Simulation summary

When the Σ83 (735)[11-2] symmetric tilt grain boundary in rock-salt HfN is calculated with r2SCAN, the shortest Hf-Hf distance is 2.96 Å, the shortest Hf-N distance is 2.06 Å and the shortest N-N distance is 2.68 Å.

We ran r2SCAN on the (120) twin boundary in m-HfO2 (remark: a lower structure may exist) and found that its shortest Hf-Hf distance is 3.17 Å, its shortest Hf-O distance is 1.96 Å and its shortest O-O distance is 2.43 Å.